DFT results

a-Al2O3-coated a-InGa3Zn2O8, In atom (bonded to 5 O at 2.00 to 2.23 Å; 2.8 Å from the defect's centre; 1.6 Å into the amorphous InGa3Zn2O8 from the interface) at an O vacancy with added 2 H (charge +4; 0.4 Å into the amorphous Al2O3 from the interface) in a stack by PBEsol ΔSCF on HSE06 geometries (remark: atoms' shifts narrowly missed their lab check; one small model of the interface; includes a wider rearrangement of the stack; an unsure alignment; the passivant doesn't stay bonded at the defect) => indium 3d binding energy minus its average over the interior of the amorphous InGa3Zn2O8 lacking the defect 0.97 eV, In 3d initial-state shift with respect to the average binding energy in the interior of the amorphous InGa3Zn2O8 without the defect 0.96 eV, In 3d binding energy shift arising from final-state effects, relative to the average line inside the amorphous InGa3Zn2O8 in the absence of the defect 0.01 eV
a-HfO2-coated a-In2O3, In atom (bonded to 5 O at 2.13 to 2.23 Å; 4.7 Å from the defect's centre; 6.1 Å into the amorphous In2O3 from the other interface) at N on O's site with added H (charge +6; 4.6 Å into the amorphous In2O3 from the interface) in a stack by PBEsol ΔSCF on HSE06 geometries (remark: atoms' shifts narrowly missed their lab check; one small model of the interface; includes a wider rearrangement of the stack; an unsure alignment; atoms move off their sites) => defect-induced shift in the In 3d binding energy of the same atom 0.73 eV, initial-state In 3d binding energy shift relative to the same atom in the defect-free structure 0.79 eV, final-state contribution to the In 3d core-level shift relative to the same atom without the defect -0.06 eV